| formula | space group | functional | remark | result |
|---|---|---|---|---|
| ordered Sr0.25Ca0.75O | Pm-3m | r2SCAN | - | magnetic moment 0.0 μ_B/atom |
| kosmochlor (CrNaO6Si2) | - | derived from the RPA on the spins' coupling (on r2SCAN+U's orbitals) | too small to rank the orders | RPA stabilization energy of the lowest antiferro- or ferrimagnetic order over FM -0.1 meV per magnetic atom |